Simulation summary

r²SCAN+rVV10 run on InFeF6 (space group P-1) finished: formation energy = -2.73 eV per atom
MACE-MPA-0 (machine-learned potential) run on Fe4Ag5 (space group I4/mmm), on the lattice of Fe4Pt5 (remark: without LO-TO splitting) finished: top zone-centre optical mode = 202 cm-1
r²SCAN run on SrGeP2O8 (space group C2/m), +0.5% uniaxial strain along [010] finished: static dielectric constant κ = 10.9
vdW-DF-cx run on SrLaAgAl (space group F-43m) finished: V/N = 28.0 Å^3/atom
HSE run on NiTi martensite, uniaxial strain ε = +1% along [100] finished: density of states within about 0.2 eV of the Fermi energy = 0.291 states/eV per atom, Fermi velocity averaged over the Fermi surface = 4.036 10⁵ m/s, ΔE vs. the undeformed cell = 0.538 meV per atom, applied uniaxial stress (σ > 0 for tension) = 1.224 GPa
HSE run on LaInSiSn (space group Pmmm), on the lattice of LaInGaSn finished: computed band-gap energy = 0.00 eV
GGA-PBEsol run on AgBC4P2N2 (space group Cmm2) finished: V/N = 21.9 Å^3/atom
MS-PBEl run on BaSrGe (space group F-43m) finished: CBM effective mass = 1.02 m0
r²SCAN+D3(BJ)-ATM run on Ba6ZrSe5S3 (space group Fmm2) (remark: doubtful: it includes the strain energy of another functional's geometry) finished: formation energy = -2.27 eV per atom
HSE run on CaPd2Ga3 (space group P6/mmm) finished: formation energy = -0.76 eV per atom
r²SCAN run on Cd3HgS2Se2 (space group R3m) finished: hole effective mass (harmonic mean over directions) = 0.205 m0
r²SCAN run on V6C5 (space group C2/m), at the lattice parameters of Nb6C5 finished: average nearest-neighbor distance = 1.999 Å, mean bond length between the V site and its 5 nearest neighbours = 2.197 Å
DFT-LDA run on Ti4InAlC2 (space group P-6m2) (remark: doubtful: it includes the strain energy of another functional's geometry) finished: formation energy = -0.77 eV per atom
DFT-LDA run on SrPdF6 (space group Fm-3m) finished: bulk elastic modulus = 61 GPa
PET-OMAD-S (machine-learned potential) run on BePbSb2 (space group I-42d), ε_biax = -1% in the (100) plane finished: ΔE vs. the undeformed cell = 1.055 meV per atom, average of the two in-plane principal stresses (tension taken as positive) = -0.603 GPa
OFR2 run on MgHg2Te3 (space group Imm2) finished: V/N = 34.1 Å^3/atom
vdW-DF-cx run on Th3S3H3IBr2 (space group Cm) finished: computed minimum direct energy gap = 3.185 eV
r²SCAN run on vanadium diphosphide (space group C2/m), uniaxial strain ε = +1.6% along [001] finished: V/N = 13.8 Å^3/atom
r²SCAN run on YCo2Sn (space group Fm-3m) finished: lowest q = 0 optical phonon frequency ν_opt (minus sign if imaginary) = 139.9 cm-1
SevenNet-l3i5 (machine-learned potential) run on BeHg6Se5Te2 (space group R3m) finished: elastic stiffness constant C44 = 10.93 GPa, Voigt-Reuss-Hill Poisson ratio ν_VRH = 0.363, longitudinal sound speed in the polycrystalline material = 2.852 km/s, shear sound speed (polycrystalline) = 1.321 km/s, ΘD (elastic) = 141.7 K
HSE run on LaPdGeN (space group P4/nmm) finished: density of states within about 0.2 eV of the Fermi energy = 0.312 states/eV per atom
r²SCAN run on LaMnSbO6 (space group P312), ε_biax = -3% in the (10-10) plane finished: maximum local spin moment = 2.618 μ_B, ΔE vs. the undeformed cell = 17.71 meV per atom, average of the two in-plane principal stresses (tension taken as positive) = -7.252 GPa
r²SCAN run on lanthanum orthoniobate (space group Cmc21) finished: static dielectric constant κ = 188.0; vs measured: LaNbO4 (phase not stated): static permittivity = 19.3 (ceramic, sintered at 1250 C)
HSE06+D3(BJ) run on YBiO2I2 (space group P4mm), ε_biax = +3% in the (001) plane finished: computed band-gap energy = 2.57 eV